Computed values

| Crystal | Space group | System | Theory | Remark | Result | experiment |
|---|---|---|---|---|---|---|
| hexagonal Ca3AsP2 | P-62m, No. 189 | - | r2SCAN | - | mean atomic volume 24.9 Å3/atom | - |
| hexagonal HfTi3 | P6/mmm, No. 191 | - | r2SCAN+rVV10 | - | net spin moment 0.00 μB per atom | - |
| tetragonal TiCo4Be3 | P4/mmm, No. 123 | - | the RPA on formation and cohesion (on r2SCAN's orbitals) | - | RPA cohesive energy 4.18 eV per atom | - |
| TaV3C | Pnma | interstitial C | r2SCAN | - | binding energy of a single interstitial C atom 0.84 eV; volume change on inserting one C atom 6.2 Å3; change in the cell's net magnetic moment due to a single carbon interstitial 0.00 μB | - |
| (101)-oriented orthorhombic YMoC2 surface | Pnma, No. 62 | - | PBEsol | - | vacuum work function 2.54 eV | - |
| hexagonal V3Ni12Al | P-6m2, No. 187 | - | r2SCAN | - | crystallographic density Dx 8.43 g/cm3; E_hull (compound itself excluded from the hull) 13 meV per atom; cohesive energy per atom 4.86 eV per atom; density of states at the Fermi energy 0.52 per eV per atom | - |
| tetragonal ThFeC | P42/mmc, No. 131 | - | r2SCAN | - | crystallographic density Dx 9.56 g/cm3; E_hull (compound itself excluded from the hull) 41 meV per atom; cohesive energy per atom 6.34 eV per atom; density of states at the Fermi energy 0.41 per eV per atom | - |
| Ti2SiC MAX phase | - | interstitial N atom (N_i) | r2SCAN | - | binding energy of a single interstitial N atom 1.31 eV; volume change on inserting one N atom 5.6 Å3; change in the cell's net magnetic moment due to a single nitrogen interstitial 0.00 μB | - |
| monoclinic Ca2Pt2Ga | C2/c, No. 15 | - | r2SCAN+rVV10 | - | formation energy from the elements -1.03 eV per atom | - |
| trigonal NiGa2Se4 | P-3m1, No. 164 | - | r2SCAN | - | maximum magnetic moment on an individual atom 1.33 μB; magnetization 0.00 T; min(E_non-FM) − EFM -57 meV per magnetic atom | - |
| monoclinic BaAl2O4 | P21/c, No. 14 | - | HSE06 | - | theoretical direct band gap 6.03 eV | BaAl2O4 (P63): band gap = 5.8 eV (approximate) |
| (210)-oriented cubic PmAg4Cd surface | F-43m, No. 216 | - | r2SCAN | - | surface energy 1.11 J/m^2 | - |
| tetragonal MoBe8Sn4Si3P16 | I-4, No. 82 | - | HSEsol | - | theoretical energy gap 1.41 eV | - |
| (101)-oriented tetragonal Mg4PdGa surface | I422, No. 97 | - | r2SCAN | - | surface energy 0.94 J/m^2 | - |
| orthorhombic FeCoB | Fmmm, No. 69 | - | r2SCAN | - | surface energy of the most stable facet and termination 2.55 J/m^2; Φ (lowest-energy face, lowest-energy termination) 4.78 eV | - |
| (101)-oriented orthorhombic Y2SiP surface | Cmcm, No. 63 | - | r2SCAN+rVV10 | - | surface energy 1.11 J/m^2 | - |
| monoclinic Ag2HgSnTeSe3 | Cm, No. 8 | neutral Te vacancy (V_Te) | r2SCAN+rVV10 | - | ΔM_tot per vacancy 0.00 μB | - |
| orthorhombic Sr3Pd4Sb4 | Immm, No. 71 | - | r2SCAN | - | crystallographic density Dx 7.44 g/cm3; E_hull (compound itself excluded from the hull) 44 meV per atom; cohesive energy per atom 3.79 eV per atom; density of states at the Fermi energy 0.45 per eV per atom | - |
| tetragonal ScTaGe | P4/nmm, No. 129 | - | r2SCAN | - | crystallographic density Dx 8.72 g/cm3; E_hull (compound itself excluded from the hull) -8 meV per atom; cohesive energy per atom 5.96 eV per atom; density of states at the Fermi energy 0.45 per eV per atom | - |
| tetragonal BaLaCo4As4 | P4/mmm, No. 123 | - | r2SCAN | - | mean atomic volume 18.6 Å3/atom | - |
| orthorhombic GdFeB4 | Pbam, No. 55 | - | r2SCAN | - | formation energy from the elements -0.54 eV per atom | - |
| orthorhombic TiV2C2 | Immm, No. 71 | - | r2SCAN, Reuss's bound at 300 K | - | r2SCAN Reuss-averaged bulk modulus at room temperature 199.8 GPa | - |
| (011)-oriented orthorhombic Na3Y(CO3)3 surface | Ama2, No. 40 | - | r2SCAN+rVV10 | - | surface energy 0.69 J/m^2 | - |
| tetragonal V8N | P42/mnm, No. 136 | - | r2SCAN+rVV10 | - | formation energy from the elements -0.40 eV per atom | - |
| tetragonal RuCuAl2 | P4/mmm, No. 123 | - | r2SCAN | - | mean atomic volume 13.0 Å3/atom | - |
| tetragonal Sr2Cu2MgO2S2 | I4/mmm, No. 139 | - | HSE06 | - | theoretical energy gap 2.79 eV | - |
| orthorhombic Au2O(SeO3)2 | Pba2, No. 32 | - | HSE06 | - | theoretical energy gap 3.00 eV | - |
| (11-20)-oriented hexagonal HfZr surface | P-6m2, No. 187 | - | r2SCAN | - | vacuum work function 3.09 eV | - |
| (110)-oriented L21 Co2TaGa surface | - | - | r2SCAN | on (110), next to Co and Ta | DFT-r2SCAN reaction barrier for N2 dissociation from the adsorbed molecular precursor 1.20 eV; energy of dissociatively adsorbed N2 with adjacent fragments, using the r²SCAN functional -4.12 eV; energy of the N2 dissociation transition state with the r2SCAN functional -0.388 eV | - |
| Be16TeSe7S8 | I-42m | - | r2SCANh | - | mean atomic volume 16.0 Å3/atom | - |
| rhombohedral Y4As3 | R-3m, No. 166 | - | r2SCAN+D4 | - | theoretical energy gap 0.00 eV | - |
| monoclinic Zr2CoAs | P21/m, No. 11 | - | r2SCAN | - | incompressibility 137 GPa | - |